Computed values

Compound & Case & Functional & Remark & Bader effective charge of oxygen in the ground state [e] & Atoms-in-molecules (AIM) charge on O with the core vacancy present and its charge counted [e] \\
\hline
monoclinic HfO$_{2}$($\bar{1}$11) hydroxylated to 2.3 bridged and 2.3 terminal OH groups/nm² & surface O atom (bonded to 2 Hf, and to Ga of the adsorbate; 0.7 Å below the adsorbate-free surface's top heavy atom) beside the adsorbed product of the step O-H* + GaEt3 → O-GaEt2* + C2H6, coverage = 0.76/nm2 & r²SCAN on r²SCAN+rVV10 geometries & the product may have lower forms & -1.30 & -0.79 \\